Calculations on interstitial H near the interfaces of HfO2 on an interfacial SiO2 layer on Si(001) (1.6 Å into the amorphous SiO2 from interface 1, the upper (001) face of Si against SiO2, bonded to 1 Si at charge +1, bonded to 1 Si at charge -1, Fermi level at the VBM of Si, against H2 molecules) with HSE06 (remark: one site in one model; probably a metastable form; not checked against measurements) yield a defect formation energy in charge state 0 of 2.42 eV.